Calculated properties

Br2InLi (No. 123) was studied in HSE06@PBE, where its calculated band gap equals 1.71 eV.
Within DFT-PBEsol, NbO6Sn2Ti (No. 107) (ε_biax = -1.5% in the (001) plane) is found to have a density of states within about 0.2 eV of the Fermi level of 0.239 states/eV per atom, an energy relative to the unstrained cell of 2.874 meV/atom and a mean in-plane stress, positive in tension of -2.182 GPa.